Simulation summary

## LaSiP3 (space group P21/c), electrons
r2SCAN with spin–orbit coupling results
remark: The undoped crystal's own electrons and holes change the coefficient by 10 μV/K or more up to 10¹⁸ per cm³ at 900 K, and the second set's often at heavier doping and lower temperature too. Those values hang on the gap, and on giving electrons and holes the same relaxation time. r2SCAN usually makes a gap too narrow. HSE06 gives these bands a gap of 1.27 eV
peak thermoelectric power factor per relaxation time at room temperature for a thermopower magnitude of 100 μV/K or more: 17 ×10¹⁰ W/(m K² s)

## rock salt BaTe (space group Fm$\bar{3}$m), valence-band holes
r2SCAN with spin–orbit coupling results
max. power factor/τ (T = 300 K): 7.3 ×10¹⁰ W/(m K² s)
max. power factor/τ (T = 600 K): 28 ×10¹⁰ W/(m K² s)
max. power factor/τ (T = 900 K): 52 ×10¹⁰ W/(m K² s)

## tetragonal Ag$_3$SbSe$_4$ (space group I$\bar{4}$2m), electron transport
HSE06 with spin–orbit coupling results
max. power factor/τ (T = 300 K): 2.8 ×10¹⁰ W/(m K² s)
max. power factor/τ (T = 600 K): 9.5 ×10¹⁰ W/(m K² s)
max. power factor/τ (T = 900 K): 19 ×10¹⁰ W/(m K² s)

## orthorhombic CdSnSbAs (space group I2$_1$2$_1$2$_1$), valence-band holes
r2SCAN with spin–orbit coupling results
remark: The undoped crystal's own electrons and holes change the coefficient by 10 μV/K or more up to 10¹⁹ per cm³ at 300 K, up to 10¹⁹ at 600 K and up to 10²⁰ at 900 K, and the second set's often at heavier doping and lower temperature too. Those values, of which some even have their sign reversed, hang on the gap, and on giving electrons and holes the same relaxation time. r2SCAN usually makes a gap too narrow. HSE06 gives these bands a gap of 0.01 eV
peak thermoelectric power factor per relaxation time at room temperature for a thermopower magnitude of 100 μV/K or more: 4.1 ×10¹⁰ W/(m K² s)
peak thermoelectric power factor per relaxation time at 600 K for a thermopower magnitude of 100 μV/K or more: 16 ×10¹⁰ W/(m K² s)
peak thermoelectric power factor per relaxation time at 900 K for a thermopower magnitude of 100 μV/K or more: 39 ×10¹⁰ W/(m K² s)

## tetragonal SrZnF$_4$ (space group I4$_1$/a), electron transport
r2SCAN with spin–orbit coupling results
max. power factor/τ (T = 300 K): 3.1 ×10¹⁰ W/(m K² s)
max. power factor/τ (T = 600 K): 8.7 ×10¹⁰ W/(m K² s)
max. power factor/τ (T = 900 K): 16 ×10¹⁰ W/(m K² s)

## rhombohedral Ca$_3$V$_2$O$_8$ (space group R$\bar{3}$m), electron transport
HSE06 with spin–orbit coupling results
max. power factor/τ (T = 300 K): 15 ×10¹⁰ W/(m K² s)
max. power factor/τ (T = 600 K): 23 ×10¹⁰ W/(m K² s)
max. power factor/τ (T = 900 K): 24 ×10¹⁰ W/(m K² s)

## cubic SrTiO$_3$, electron transport
HSE06 with spin–orbit coupling results
peak thermoelectric power factor per relaxation time at room temperature for a thermopower magnitude of 100 μV/K or more: 22 ×10¹⁰ W/(m K² s)

## MoO2Cl2·H2O (space group Pmn21), electrons
r2SCAN with spin–orbit coupling results
max. power factor/τ (T = 300 K): 21 ×10¹⁰ W/(m K² s)
max. power factor/τ (T = 600 K): 32 ×10¹⁰ W/(m K² s)
max. power factor/τ (T = 900 K): 39 ×10¹⁰ W/(m K² s)

## davidlloydite (Zn$_3$(AsO$_4$)$_2$·4H$_2$O), valence-band holes
r2SCAN with spin–orbit coupling results
remark: The holes are so heavy that they may hop rather than move in bands, which the calculation assumes
max. power factor/τ (T = 300 K): 12 ×10¹⁰ W/(m K² s)
max. power factor/τ (T = 600 K): 14 ×10¹⁰ W/(m K² s)
max. power factor/τ (T = 900 K): 14 ×10¹⁰ W/(m K² s)

## monoclinic Rb$_3$AlO$_3$ (space group C2/m), valence-band holes
HSE06 with spin–orbit coupling results
remark: The holes are so heavy that they may hop rather than move in bands, which the calculation assumes
max. power factor/τ (T = 300 K): 6.1 ×10¹⁰ W/(m K² s)
max. power factor/τ (T = 600 K): 7.8 ×10¹⁰ W/(m K² s)
max. power factor/τ (T = 900 K): 7.4 ×10¹⁰ W/(m K² s)

## trigonal AgScMo$_2$O$_8$ (space group P$\bar{3}$m1), valence-band holes
r2SCAN with spin–orbit coupling results
remark: The holes are so heavy that they may hop rather than move in bands, which the calculation assumes
max. power factor/τ (T = 300 K): 2.3 ×10¹⁰ W/(m K² s)
max. power factor/τ (T = 600 K): 1.7 ×10¹⁰ W/(m K² s)
max. power factor/τ (T = 900 K): 1.3 ×10¹⁰ W/(m K² s)

## monoclinic Cu$_2$HgSiTe$_2$S$_2$ (space group C2), valence-band holes
r2SCAN with spin–orbit coupling results
remark: The undoped crystal's own electrons and holes change the coefficient by 10 μV/K or more up to 10¹⁸ per cm³ at 600 K and up to 10¹⁹ at 900 K, and the second set's often at heavier doping and lower temperature too. Those values, of which some even have their sign reversed, hang on the gap, and on giving electrons and holes the same relaxation time. r2SCAN usually makes a gap too narrow. HSE06 gives these bands a gap of 0.96 eV
peak thermoelectric power factor per relaxation time at room temperature for a thermopower magnitude of 100 μV/K or more: 4.4 ×10¹⁰ W/(m K² s)

## Al4TiO8 (space group C2/m), holes
r2SCAN with spin–orbit coupling results
remark: The holes are so heavy that they may hop rather than move in bands, which the calculation assumes
max. power factor/τ (T = 300 K): 11 ×10¹⁰ W/(m K² s)
max. power factor/τ (T = 600 K): 19 ×10¹⁰ W/(m K² s)
max. power factor/τ (T = 900 K): 25 ×10¹⁰ W/(m K² s)

## Ga3AlO6 (space group P-1), holes
r2SCAN with spin–orbit coupling results
max. power factor/τ (T = 300 K): 18 ×10¹⁰ W/(m K² s)
max. power factor/τ (T = 600 K): 26 ×10¹⁰ W/(m K² s)
max. power factor/τ (T = 900 K): 28 ×10¹⁰ W/(m K² s)

## α-As$_2$Te$_3$, valence-band holes
HSE06 with spin–orbit coupling results
max. power factor/τ (T = 300 K): 10 ×10¹⁰ W/(m K² s)
max. power factor/τ (T = 600 K): 27 ×10¹⁰ W/(m K² s)
max. power factor/τ (T = 900 K): 43 ×10¹⁰ W/(m K² s)

## orthorhombic MoO$_3$ (space group Cmcm), electron transport
HSE06 with spin–orbit coupling results
max. power factor/τ (T = 300 K): 25 ×10¹⁰ W/(m K² s)
max. power factor/τ (T = 600 K): 53 ×10¹⁰ W/(m K² s)
max. power factor/τ (T = 900 K): 79 ×10¹⁰ W/(m K² s)